DFT results

| crystal | space group | system | functional | remark | result | experiment |
|---|---|---|---|---|---|---|
| C1 O4 Ti1 | F4̄3m | - | AM05 | without LO-TO splitting | top zone-centre optical mode 1150 cm-1 | - |
| Ba4 Hf1 O6 | R3̄c | [0001] axis strained uniaxially by +0.5% | DFT (PBEsol) | - | total energy per atom referenced to zero strain 0.216 meV atom⁻¹; uniaxial normal stress (compression negative) 0.866 GPa | - |
| Ag3 Li1 O6 Rh2 | C2/m | [001] axis strained uniaxially by +1.5% | MACE-MPA-0 (machine-learned potential) | - | average volume per atom 12.9 Å^3/atom | - |
| Pb4 S1 Se3 | Pmm2 | relaxed from Pm | rev-vdW-DF2 | - | average volume per atom 28.7 Å^3/atom | - |
| layered hexagonal AlN | P63/mmc | - | DFT (PBE) | - | frequency of the lowest Γ-point optical mode (negative values denote imaginary frequencies) 204.0 cm-1; one-third of the trace of the high-frequency dielectric tensor 4.673; n_avg (long-wavelength limit, mean over directions) 2.162; refractive index difference n_e − n_o 0.112 | AlN (P63mc): electronic permittivity = 4.6; AlN (phase not stated): refractive index = 2.2 (visible light) |
| LaTaP2I2 | R-3m | - | r2SCAN meta-GGA | doubtful | average DOS within approximately ±0.2 eV of the Fermi level 0.154 states/eV per atom | - |
| B4NPAs2 | Pmm2 | at 4.5 GPa | PBE+D3(BJ) | - | unit cell dimension b 6.191 Å; density 3.788 g/cm^3; mean NN distance 1.716 Å; volume change -11.54 % | - |
| Au5 Cu3 Sn8 | P3̄m1 | - | DFT (PBE) | - | average volume per atom 22.5 Å^3/atom | - |
| Mn1 Rh1 Ti2 | P4/mmm | - | PET-OMat-S (machine-learned potential) | - | incompressibility 185 GPa | - |
| Al4 As1 P3 | Amm2 | +2% equibiaxial strain in (001), other strain components zero | DFT (PBE) | - | frequency of the lowest Γ-point optical mode (negative values denote imaginary frequencies) 92.42 cm-1; one-third of the trace of the high-frequency dielectric tensor 8.599; n_avg (long-wavelength limit, mean over directions) 2.932 | - |
| Al2 Be2 Pd1 Zn1 | Pm | - | PET-OMat-S (machine-learned potential) | - | heat of formation -0.03 eV/atom | - |
| Mo1 S8 V2 W1 | P6̄m2 | - | DFT (PBE) | doubtful: it includes the strain energy of another functional's geometry | heat of formation -0.87 eV/atom | - |
| Fe4Ni | Fmmm | - | DFT-LDA | - | cell length a 2.808 Å; unit cell dimension b 3.836 Å; unit-cell parameter c 19.23 Å; density 9.044 g/cm^3; mean NN distance 2.375 Å; minimum first-shell distance around Ni 2.374 Å | - |
| Pt1 S4 Sn1 | P2/m | - | DFT-LDA | - | average electron effective mass 0.44 m₀ | - |
| Ge1 O6 Si2 | C222 | (001) in-plane biaxial strain of +2% | DFT-LDA | - | average electron effective mass 0.54 m₀ | - |
| O4 Si1 Ti1 | Cmmm | (001) in-plane biaxial strain of -1.5% | DFT-LDA | - | total energy per atom referenced to zero strain 6.781 meV atom⁻¹; direction-averaged in-plane stress σ_ip (positive for tension) -7.920 GPa | - |
| Cr1 Ga4 | C2/m | (001) in-plane biaxial strain of -1% | DFT (PBE) | - | longest center-to-vertex distance in the Cr coordination polyhedron 3.005 Å; (001) out-of-plane strain 0.777 % | - |
| Bi2 In1 S9 Sb3 | - | atomically thin sheet | DFT (PBEsol) | - | mean NN distance 2.661 Å; z_max − z_min of the atomic positions 6.528 Å; cell length a 3.882 Å; unit cell dimension b 20.27 Å; mean first-shell distance at the S site 2.768 Å | - |
| Ag1 Au1 Cl3 Cs1 | Ama2 | +3.6% equibiaxial strain in (001), other strain components zero | DFT (PBE) | - | average electron effective mass 0.99 m₀ | - |
| Cd1 O4 Zn3 | P3m1 | - | DFT (PBEsol) | - | average volume per atom 12.8 Å^3/atom | - |
| Co5 Fe2 Ni1 | P4/mmm | - | DFT-LDA | - | calculated band gap 0.00 eV | - |
| SnO2 | P42/nmc | on the lattice of ZrO2 | DFT (PBEsol) | - | calculated band gap 0.94 eV | unstrained SnO2 (P42/mnm): band gap = 3.5 eV (approximate) |
| Al1 As2 B3 N6 | P3m1 | at a pressure of 1 GPa | r2SCAN+D3(BJ) | - | volume change -2.188 % | - |
| Pb2Sn2N3F3 | Pmmm | - | r2SCAN meta-GGA | - | average electron effective mass 0.18 m₀ | - |